Simulation summary

alpha-Al2O3 (space group R-3c), Ga on Al's site next to La on Al's site, charge -1, spin 1/2, about C1 symmetry, nucleus: O with 3 Al at 1.81 to 1.92 Å and 1 Ga at 1.98 Å, 1.98 Å from the atom with the most spin by DD-PBE0 on HSE06 geometries (remark: this charge is never the stable one) -> isotropic ¹⁷O hyperfine coupling a -168 MHz, axial ¹⁷O hyperfine coupling b (A∥ = a + 2b) -17.6 MHz, quadrupole coupling eQVzz/h of ¹⁷O 1.96 MHz, net spin on the atom (in its Voronoi cell) 0.114 electrons
hafnium zirconate (HfZrO4) (space group Pc), Mn at the Hf position, polar orthorhombic phase, Hf and Zr in alternate (001) planes, charge -1, spin 2, about C1 symmetry, nucleus: O with 1 Hf at 2.04 Å and 2 Zr at 2.04 to 2.14 Å, 2.71 Å from the atom with the most spin by HSE06 -> isotropic ¹⁷O hyperfine coupling a -2.77 MHz, axial ¹⁷O hyperfine coupling b (A∥ = a + 2b) -0.92 MHz, quadrupole coupling eQVzz/h of ¹⁷O 0.87 MHz, field-gradient asymmetry η 0.77, net spin on the atom (in its Voronoi cell) 0.014 electrons, net s spin on the atom (in its PAW sphere) 0.001 electrons
HfO2 (space group Pca21), Si on Hf's site next to Si on Hf's site, charge -1, spin 1/2, about C1 symmetry, nucleus: O with 3 Hf at 2.05 to 2.19 Å, 2.74 Å from the atom with the most spin by r²SCAN on HSE06 geometries (remark: this charge is never the stable one; the electron may be partly the host's own; in a test radical the isotropic part was over 25% off the all-electron value) -> isotropic ¹⁷O hyperfine coupling a -21.6 MHz, axial ¹⁷O hyperfine coupling b (A∥ = a + 2b) -3.25 MHz
m-zirconium oxide, Mn at the Zr position, charge -2, spin 5/2, about C1 symmetry, nucleus: O with 2 Zr at 1.97 to 2.08 Å and 1 Mn at 2.09 Å, 2.09 Å from the atom with the most spin by PBEsol on HSE06 geometries -> isotropic ¹⁷O hyperfine coupling a -7.96 MHz, axial ¹⁷O hyperfine coupling b (A∥ = a + 2b) -1.25 MHz, quadrupole coupling eQVzz/h of ¹⁷O 0.07 MHz, net spin on the atom (in its Voronoi cell) 0.064 electrons
quartz-type germanium oxide, S at the O position, charge +1, spin 1/2, about C1 symmetry, nucleus: O with 2 Ge at 1.75 to 1.76 Å, 2.94 Å from the atom with the most spin by HSE06 (remark: a lower, rearranged state exists) -> isotropic ¹⁷O hyperfine coupling a -22.6 MHz, axial ¹⁷O hyperfine coupling b (A∥ = a + 2b) -6.10 MHz, quadrupole coupling eQVzz/h of ¹⁷O -7.23 MHz, field-gradient asymmetry η 0.73, net spin on the atom (in its Voronoi cell) 0.040 electrons, net s spin on the atom (in its PAW sphere) 0.003 electrons
magnesia (MgO) (space group Fm-3m), B at the Mg position paired with Al at the Mg position, charge +1, spin 1/2, about Cs symmetry, nucleus: O with 1 Al at 1.91 Å and 4 Mg at 1.99 to 2.17 Å, 2.76 Å from the atom with the most spin, mean of 2 alike by r²SCAN on HSE06 geometries (remark: in a test radical the isotropic part was over 25% off the all-electron value) -> isotropic ¹⁷O hyperfine coupling a -43.9 MHz, axial ¹⁷O hyperfine coupling b (A∥ = a + 2b) -4.61 MHz